DFT results

At the PW91 level, a 2D slab of CrBr₂Cl (remark: doubtful: the cell and its end members may not have kept one structure) shows an alloy formation energy referenced to the corresponding CrCl₃ and CrBr₃ sheets of 2.677 meV atom⁻¹. According to PW91, a 2D slab of ordered CrBr₂.₅Cl₀.₅ (remark: doubtful: the cell and its end members may not have kept one structure) has an alloy formation energy referenced to the corresponding CrCl₃ and CrBr₃ sheets of 1.834 meV atom⁻¹. According to GGA-PBE, a 2D slab of ordered CrBr₀.₅Cl₂.₅ (remark: doubtful: it includes the strain energy of another functional's geometry) has an alloy formation energy referenced to the corresponding CrCl₃ and CrBr₃ sheets of 1.577 meV atom⁻¹.